harmonic transition-state theory on optB88-vdW//rev-vdW-DF2 predicts that Al(CH3)3Cl(a) + NiCl(a) → Al(CH3)2Cl(a) + Ni(CH3)Cl(a) on a Ni(111) surface (remark: the same calculation in rev-vdW-DF2 missed its lab check on barriers; a bond is so stretched that an adsorbate may be little more than its pieces; the path may rise further; the path may not begin at the reactant's pose; only an estimate, as no saddle converged) has a log10(k_f/s⁻¹) at 200 °C, per site at unit coverages of 10.8, a log10(k_f/s⁻¹) at 300 °C, per site at unit coverages of 11.1 and a log10(k_f/s⁻¹) at 400 °C, per site at unit coverages of 11.3. DFT-r2SCAN predicts that an In atom (neighbours O at 2.00, 2.05 and 2.23 Å; nearest metal In at 3.07 Å; 2.52 Å from the defect) with the most spin in its sphere at an O vacancy holding one H (charge 0; as H on metal; the missing O was bonded to 1 In and 3 Zn; nearest metals Zn at 1.9 Å, Zn at 2.1 Å, Zn at 2.3 Å, In at 2.5 Å and Ga at 3.7 Å) in amorphous InGaZnO4 (cooled at 270 K/ps) (remark: a learned potential made the glass; the structure isn't a minimum in HSE06; this form is never the stable one in HSE06) has a s-orbital spin population in the atom's PAW sphere of 0.168 electrons, a n_p↑ − n_p↓ within the atomic PAW sphere of 0.103 electrons and an atomic d spin population ρ_d within the PAW radius of -0.003 electrons. r2SCAN+rVV10//rev-vdW-DF2 gives HfCpNCl adsorbed on Hf/N-terminated HfN(100) (remark: the same calculation in rev-vdW-DF2 missed its lab check) a formation energy with Hf(s), CH4(g), HCl(g), NH3(g) and H2(g) as reference species of 1.14 eV. RPBE//rev-vdW-DF2 predicts that the loss of one H atom from adsorbed (CH3)3CNH2 to the Ru(0001) surface, leaving CH3C(CH2)(CH3)NH2* and H*, at a CH3 precoverage of 5.9 per nm² (1.02 nm² cell) (remark: the reactant is unbound in this method, so this means little) has a transition-state energy relative to the adsorbed reactant of 1.01 eV. PBEsol at r2SCAN's lattice predicts that Hf on Zr's site next to Si on Zr's site in monoclinic ZrO2 (space group P21/c) (charge -1, C1 symmetry, local vibrational mode: the highest of 2, mainly a stretch of O-Si) (remark: its lab check passed, but had no case like this) has an ω_harm of 819 cm-1. PBEsol on HSE06 geometries gives a substitutional Pt impurity at the Ga site (Pt_Ga) in wurtzite GaN (charge -1, spin 1, about C3v symmetry, nucleus: Pt with 4 N at 2.09 to 2.18 Å, part of the defect and with the most spin) (remark: transition-metal guests' couplings missed their lab check; the orbital term is left out, and may be large) an axial hyperfine parameter b for platinum-195 (defined by A∥ = a + 2b) of -82.0 MHz. HSE06 ΔSCF gives a Zn atom (bonded to 4 O at 1.88 to 2.02 Å; 5.0 Å from the defect's centre; 6.9 Å into the amorphous InGaZn4O7 from the other interface) at N on O's site with added H (charge +6; 4.0 Å into the amorphous InGaZn4O7 from the interface) in a stack of amorphous HfO2 film on amorphous InGaZn4O7 (remark: atoms' shifts narrowly missed their lab check; one small model of the interface; includes a wider rearrangement of the stack; an unsure alignment; atoms move off their sites) a change in the same atom's Zn 2p binding energy on introducing the defect of 0.11 eV. DD-PBE0 predicts that amorphous indium gallium tin oxide (In:Ga:Sn = 4:1:1 in atomic ratio) with interstitial hydrogen (155-atom sample no. 3, Fermi level at the conduction band minimum, against ½H2) (remark: a learned potential made the glass; the activation energy is too high, to judge by measurements on In-Ga-Zn oxides; the highest saddle's energy is only estimated) has a formation energy of the most stable site plus percolation barrier for migration, charge +1 of 0.10 eV. RPBE//r2SCAN+rVV10 gives the etch reaction FeF3(s) + 2 Hhfac(g) → FeF(hfac)2(g) + 2 HF(g) of bulk FeF3 crystal (space group R-3c) (remark: only r2SCAN+rVV10 has a lab check's verdict) an overall reaction energy, normalised to the number of atoms removed of 0.67 eV. DFT-r2SCAN gives As on Al's site in alpha-Al2O3 (space group R-3c) (net spin 1 μB at charge -3 and 0 μB at charge -4, in a metastable form at charge -3) (remark: one charge is never the lowest (negative U); an unsure charge correction) a total mass-weighted distortion ΔQ (-3/-4) of 5.09 amu^½ Å and a largest atom displacement on changing charge state, -3/-4 of 0.54 Å. r2SCAN-D4//ωB97X-D3(BJ) gives gas-phase SnCl2 + (CH3)2NNH2 ⟶ Sn(CH3N(CH3)NH)Cl + HCl an enthalpy of reaction at 298 K of 69.4 kJ mol⁻¹. ωB97M-V//ωB97X-D3(BJ) gives the pre-reactive complex for the protonolysis reaction Ti(CH3O)3Br + CH3OH → Ti(CH3O)4 + HBr in the gas phase (singlet) (remark: not checked against measurements) a H − H(separated reactants) at 298 K of -46.6 kJ mol⁻¹. DLPNO-CCSD(T)/CBS//B3LYP-D4 plus ωB97M-V/SMD solvation predicts that the aqueous reaction H2O + Si(OH)3(PH2) → Si(OH)4 + PH3 (undissociated molecules at 1 mol/L in pure water, no explicit solvent) (remark: checked against only a few measurements) has a G(products) − G(reactants) at 25 °C of -95.8 kJ mol⁻¹. r2SCAN+rVV10 gives the reaction Zr(acac)2* + F* + Sn(acac)2(g) → Zr(acac)3* + SnF(acac)(g) at a top Zr atom (originally bonded to 6 F) on amorphous ZrF4 model (1.39 nm² cell) (remark: not checked against measurements; a state may be metastable; crowded by its periodic images; one site of one small amorphous model) an energy change on ligand uptake of 0.55 eV. HSE06 on r2SCAN geometries gives an In atom (with a share of the trapped electrons; neighbours O at 2.21, 2.23, 2.29 and 2.42 Å; nearest metal In at 3.22 Å; 1.77 Å from the defect) at an O vacancy (charge 0; the missing O was bonded to 4 In; nearest metals In at 1.8 Å, In at 2.1 Å, In at 2.4 Å, In at 2.6 Å and In at 3.8 Å) in amorphous 3:1:1 indium-gallium-zinc oxide (remark: such values missed their lab check, which had only other elements; a learned potential made the glass) a C_Q (e²qQ/h) of ¹¹⁵In of 244 MHz and a quadrupolar asymmetry parameter η_Q of 0.27. rev-vdW-DF2 predicts that the reaction MoH2(Cp)* → MoH(Cp)* + H* on Si-terminated Mo5Si3(110) has a r(Mo···H) of the scissile bond in the transition structure of 2.08 Å, an absolute value of the transition-state imaginary frequency, frozen slab of 428 cm-1, a net Bader charge of the adsorbate at the transition state of -0.12 e and a ZPE correction to the forward barrier of -0.05 eV. rev-vdW-DF2 gives aluminum at the coincidence interface joining Rh(111) to a graphene bilayer (one solute atom per 0.81 nm², matched at 13:16 surface cells, rotated by 13.9°, graphene strained by -1.6% and -1.6%) (remark: the same calculation in r2SCAN missed its lab check; an idealized interface, with no sites tried inside the graphene) a Rice–Wang ΔW_sep per solute atom (solute on the graphene fracture surface, < 0 if embrittling) of 4.39 eV. PBEsol ΔSCF on r2SCAN geometries predicts that the In-Li pair (In_Ga–Li_i) in beta-Ga2O3 (charge +1, on the Ga site with 6 O at 1.94 to 2.07 Å, atom: Li with 4 O at 1.74 to 2.28 Å and 3 Ga at 2.33 to 2.56 Å, part of the defect) (remark: such values missed their lab check, which had only other elements) has a Li 1s XPS chemical shift vs. Li on the Ga site (q = -2) of 1.94 eV. ωB97M-V/SMD//B3LYP-D4 predicts that the intermediate in the aqueous cleavage of the Si-C bond of Si(OH)2F-CH2SiH3 (a cluster model of SiC or SiCO) by HF with H3O⁺ (3 further explicit waters, etchant at 1 mol/L, its parts already together, associative path; at this point: adduct) has a WBI(Si–C_leaving) of 0.76, an intrinsic atomic orbital (IAO) charge on the Si center of 1.87 e and an IAO charge on the leaving C of -1.12 e. binary-encounter-Bethe (BEB) theory on G0W0 levels//ωB97X-D3(BJ) predicts that gaseous ZnF (name: zinc monofluoride) (remark: not checked against measurements) has a Maxwellian-averaged ionization rate coefficient at an electron temperature of 2 eV of 1.2e-16 m³/s, a Maxwellian-averaged ionization rate coefficient at an electron temperature of 3 eV of 8.7e-16 m³/s, a Maxwellian-averaged ionization rate coefficient at an electron temperature of 5 eV of 5.4e-15 m³/s and a Maxwellian-averaged ionization rate coefficient at an electron temperature of 10 eV of 2.8e-14 m³/s. r2SCAN+rVV10//rev-vdW-DF2 gives adsorbed SiCl3CH2CHCH2 on Ni–Si-terminated NiSi(010) (lattice constants ordered b < a < c) (remark: the same calculation in rev-vdW-DF2 missed its lab check) an energy of adsorption (negative = exothermic) of -2.49 eV and a formation energy ΔE_f with respect to gaseous CH4, SiH4, HCl and H2 of -1.83 eV. DD-RSH-CAM gives a substitutional Fe impurity at the Al site (Fe_Al) in InAl3P4 (space group P-43m, No. 215) (an ordered alloy) a nearest-neighbor Fe-P distance (charge state 0) of 2.41 Å, a magnitude of the Fe displacement from its lattice site for defect charge 0 of 0.00 Å, a nearest-neighbor Fe-P distance (charge state -1) of 2.45 Å and a magnitude of the Fe displacement from its lattice site for defect charge -1 of 0.00 Å. DFT-HSE06 predicts that the Si-vacancy pair (Si_B–V_N) in cubic BN (charge -1, spin 1/2, about C1 symmetry, nucleus: B with 3 N at 1.54 to 1.61 Å and 1 Si at 2.02 Å, 2.7 Å from the atom with the most spin) (remark: in a test radical the isotropic part was over 25% off the all-electron value) has an A(¹¹B) principal value (smallest in magnitude) of 46.7 MHz, a ¹¹B principal hyperfine component A_2 (intermediate in magnitude) of 47.8 MHz, a largest-magnitude principal value of A(¹¹B) of 70.2 MHz and a core polarisation term of the ¹¹B isotropic HFCC of -7.08 MHz. G0W0@ωB97X-D3(BJ)//ωB97X-D3(BJ) predicts that gaseous TiCpH (name: (cyclopentadienyl)hydridotitanium) (remark: not checked against measurements) has a negative of the energy of occupied level 1 relative to vacuum, counted from the highest, degenerate levels grouped of 6.8 eV, a negative of the energy of occupied level 2 relative to vacuum, counted from the highest, degenerate levels grouped of 7.7 eV, a negative of the energy of occupied level 3 relative to vacuum, counted from the highest, degenerate levels grouped of 9.2 eV, a negative of the energy of occupied level 4 relative to vacuum, counted from the highest, degenerate levels grouped of 9.3 eV, a negative of the energy of occupied level 5 relative to vacuum, counted from the highest, degenerate levels grouped of 9.4 eV and a negative of the energy of occupied level 6 relative to vacuum, counted from the highest, degenerate levels grouped of 13.5 eV. RPBE predicts that ZrN (space group Fm-3m, No. 225) (in tension along [211], other stresses relaxed) (remark: not checked against measurements) has an engineering strain corresponding to the ideal tensile strength of 15 %. HSE06 on r2SCAN geometries gives an In atom (bonded to 6 O at 2.08 to 2.35 Å) in amorphous In-Ga-Zn oxide (In:Ga:Zn = 2:3:1) (defect-free, quenched sample 3) (remark: such values missed their lab check, which had only other elements; a learned potential made the glass) a C_Q (e²qQ/h) of ¹¹⁵In of 206 MHz. HSE06 on r2SCAN geometries predicts that an O atom (bonded to 2 In and 2 Zn; 2.67 Å from the defect) at an O vacancy (charge 0; the missing O was bonded to 2 In, 1 Ga and 1 Zn; nearest metals Zn at 1.5 Å, Ga at 1.6 Å, In at 2.7 Å, In at 2.7 Å and Zn at 3.2 Å) in amorphous 2:1:2 indium-gallium-zinc oxide (remark: such values missed their lab check; a learned potential made the glass; the sign means little, as η is near 1) has a C_Q (e²qQ/h) of ¹⁷O of -1.68 MHz. DD-RSH-CAM predicts that a substitutional C impurity at the S site (C_S) in stibnite Sb2S3 (on the 4c site with 3 Sb neighbours at a mean 2.72 Å) (remark: an unsure finite-size correction) has a charge-state transition level (2+/6+) referenced to the VBM of 0.70 eV and a charge-state transition level (2+/6+) under the CBM of 1.12 eV. rev-vdW-DF2 predicts that SiH3SiHSiH3/Si-terminated NiSi2(111) with an Cl precoverage of 8.7 nm⁻² (1.15 nm² cell) (remark: the surface itself rearranges) has a nearest-neighbour distance from adsorbate Si to surface Si of 2.45 Å, a longest Si-H bond length in the adsorbate of 1.50 Å and a Si–Si bond distance in the adsorbate of 2.36 Å. LAK on r2SCAN geometries predicts that an O atom (bonded to 3 In and 1 Ga; 2.69 Å from the defect) at an O vacancy (charge 0; the missing O was bonded to 1 In, 2 Ga and 1 Zn; nearest metals In at 1.6 Å, Ga at 1.6 Å, Ga at 2.7 Å, Zn at 3.1 Å and Ga at 3.2 Å) in amorphous 3:2:1 indium-gallium-zinc oxide (remark: such values missed their lab check; a learned potential made the glass; the structure isn't a minimum in HSE06) has a C_Q (e²qQ/h) of ¹⁷O of 1.54 MHz. LAK on r2SCAN geometries gives Ce_Mg-doped MgZnO2 (Pmc21) at 12.5% site fraction, 2.6×10²¹ Ce/cm³ (ordered alloy, periodic array of neutral dopants, at the undoped r2SCAN lattice, no spin-orbit coupling) (remark: not checked against measurements) a mean energy of the minority-spin Ce f level in the conduction band (above the valence band edge) of 6.30 eV, a bottom of the minority-spin Ce f level in the conduction band (above the valence band edge) of 5.24 eV, a top of the minority-spin Ce f level in the conduction band (above the valence band edge) of 8.93 eV, a filling of the minority-spin Ce f level in the conduction band of 0.0 % and a share on Ce of the minority-spin Ce f level in the conduction band of 75 %. r2SCAN on HSE06 geometries gives the Al-Y pair (Al_Hf–Y_Hf) in monoclinic HfO2 (space group P21/c, No. 14) (charge -1, spin 1/2, about C1 symmetry, nucleus: O with 3 Hf at 2.04 to 2.13 Å, 4.9 Å from the atom with the most spin) (remark: this charge is never the stable one; the sign means little, as η is near 1) a ¹⁷O C_Q of -0.49 MHz.